aqueous [Au(C2H7NO)(H2O)]⁺ ion, linear, singlet, ligand bound by 1 amine N, protonated at alcohol O; ligand, in any protonation state: ethanolamine
functional: B3LYP-D4/C-PCM with no outer waters
r(Au–N_amine): 2.050 Å
d(Au–OH2): 2.098 Å